Computed values

DFT-r2SCAN gives a (010) film of Sc6SiSe5 (about 12 Å thick ({110} on the underlying cubic axes), with Fe for the outermost Sc) a DOS near E_F (about ±0.2 eV) of 0.254 states/eV per atom, a spin polarisation near the Fermi level of -68.26 % and a largest single-site spin moment (m_max) of 2.997 μB.
PET-OMat-S (machine-learned potential) gives the (10-10) surface of Pd2AgSn2 (P-3m1) (11.8 Å film) a surface energy γ of 1.00 J m-2.
DFT-r2SCAN gives the (100) surface of CoPt2Ni (I4/mmm) (5.7 Å film) a surface energy γ of 2.20 J m-2.
r²SCAN+rVV10 predicts that the SrPS4 (110) surface (P-1) (d_slab = 10.8 Å) has an EA of 3.72 eV.
PET-MAD-S 1.6 (machine-learned potential) gives a P-on-S substitution (P_S) (site 1 of 2) in SnPt3S4Se4 (P-3m1) (sublattice concentration 1/16) (remark: doubtful: it includes the strain energy of another functional's geometry) an energy of substitution of 0.61 eV.
DFT-r2SCAN gives ordered HgAl1.5Ga0.5Se2 (Cm) a polycrystalline longitudinal sound velocity of 2.555 km s⁻¹, a transverse sound velocity v_t of the polycrystalline aggregate of 1.423 km s⁻¹ and a θ_D from elastic constants of 155.5 K.
DFT-HSE06 gives a Sb-on-Se substitution (Sb_Se) in BeZnSeTe (R3m) (sublattice concentration 1/7) a calculated max. energy gap near E_F of 2.348 eV.
DFT-r2SCAN predicts that a (10-10)-oriented slab of CaAg2In (approximately 8 Å thick, indexed in the unit cell of the ordered structure) has a work function of 3.38 eV.
DFT-r2SCAN gives V4ZnC2S (P-6m2) a lattice parameter along the a axis of 3.014 Å and a c lattice constant of 11.72 Å.
DFT-r2SCAN predicts that a Cd-on-Al substitution (Cd_Al) (13-fold site) in Ti6Ir7Al16 (Fm-3m) (sublattice concentration 1/16) (remark: doubtful) has a DOS near E_F (about ±0.4 eV) of 0.557 states/eV per atom.
PET-OMat-S (machine-learned potential) gives the Fe2Pt5Ni3 (110) surface (P4/mmm) (d_slab = 7.6 Å) a surface energy γ of 2.12 J m-2.
DFT-PBEsol gives I substituting for Se in CdZn4S4Se (I-4m2) (1 in 5) an energy of substitution of 1.70 eV.
DFT-r2SCAN predicts that a neutral Si antisite on the Ge site (Si_Ge) (site 4 of 7) in Ge7Si2C3 (Cm) (vs. pure elements, 36 atoms/cell) has a formation energy of -0.56 eV.
rVV10 gives a neutral Pt monovacancy (V_Pt) (site 3 of 3) in HfPt3Se5Te3 (P3m1) (vs. pure elements, 36 atoms/cell) a formation energy of 2.22 eV.
r²SCAN+rVV10 predicts that a neutral Ge monovacancy (V_Ge) (site 2 of 3) in FeGe3 (P-1) (supercell of 32 atoms, under iron-rich conditions) (remark: doubtful: it includes the strain energy of another functional's geometry) has a formation energy of 0.84 eV.
DFT (LDA) gives the BaNbRhO6 (11-20) surface (P312) (d_slab = 10.5 Å) a total magnetic moment per atom of 0.11 Bohr magnetons per atom.
r²SCAN+SOC gives a neutral Ga monovacancy (V_Ga) in Mg5In2Ga (C2/m) (vs. pure elements, 32 atoms/cell) (remark: doubtful: it includes the strain energy of another functional's geometry) a formation energy of 1.53 eV.
DFT-HSE06 gives a Sn-on-Bi substitution (Sn_Bi) in Cs2Rb2HgBi2 (R-3m) (sublattice concentration 1/8) a total magnetic moment per cell of 1 μB and a largest single-site spin moment (m_max) of 0.269 μB.
MACE-MPA-0 (machine-learned potential) gives the Ag6Al (11-20) surface (R-3) (d_slab = 11.3 Å) a surface energy γ of 0.87 J m-2.
DFT-PBEsol predicts that the (100) surface of HgZnSe2 (Pna21) (7.2 Å film) has a surface energy γ of 0.24 J m-2.
mBEEF gives a neutral Zr monovacancy (V_Zr) (site 1 of 2) in Hf3Zr4N7 (R3) (supercell of 28 atoms) a DOS near E_F (about ±0.4 eV) of 0.237 states/eV per atom.
DFT-HSE06 gives IrCu (Fddd) an average volume per atom of 13.0 Å³/atom.
MACE-MPA-0 (machine-learned potential) predicts that a neutral Cu monovacancy (V_Cu) in MgCu2GeSe4 (I-42m) (vs. pure elements, 32 atoms/cell) has a formation energy of 0.34 eV.
HISS predicts that the K2HgTe2 (110) surface (C2/m) (d_slab = 14.6 Å) has an ionization potential (IP) of 4.06 eV.
SCAN+rVV10 gives the (100) surface of MgNiP (P4/nmm) (9.4 Å film) a work function of 4.26 eV.
DFT-r2SCAN gives a Sn-on-Ga substitution (Sn_Ga) (site 3 of 4) in ordered In0.5Ga0.5P0.75As0.25 (P1) (sublattice concentration 1/8) a lattice parameter along the a axis of 4.065 Å, a lattice parameter b of 7.096 Å, a c lattice constant of 13.96 Å, a ⟨d⟩ from the doped site to its 4 NNs of 2.592 Å and a ΔV/V (per-atom volumes) of 1.949 %.
DFT-r2SCAN gives the (110) surface of MnAgAl2 (P4/mmm) (7.9 Å film) a work function of 4.59 eV.
HISS gives KAg2PSe4 (I-42m) a calculated band-gap energy of 1.90 eV.
DFT-r2SCAN predicts that rock-salt TiN (Fm-3m) has a lattice parameter along the a axis of 4.240 Å, a calculated density of 5.393 g/cm³, an average nearest-neighbor distance of 2.120 Å and a mean interatomic distance between titanium and its 6 nearest neighbouring atoms of 2.120 Å. As measured, it has a = 4.242 Å (cubic) and a density of 5.43 g/cm³ (face-centred cubic).
DFT-r2SCAN gives a neutral Bi monovacancy (V_Bi) in In5Bi2Te (Fmm2) (supercell of 32 atoms) a DOS near E_F (about ±0.4 eV) of 0.409 states/eV per atom.
DFT (LDA) predicts that Ge substituting for Co in a sheet of CoAlCl6 (1 in 4) (remark: doubtful: the cells may be in different spin or electronic states, so their differences needn't come from the stated change) has a total magnetic moment per cell of 10.98 μB and a largest single-site spin moment (m_max) of 2.619 μB.
r²SCAN+rVV10 predicts that the AgNi2GaF8 (100) surface (Cmmm) (d_slab = 10.0 Å) (remark: doubtful: it includes the strain energy of another functional's geometry) has a surface energy γ of 0.75 J m-2.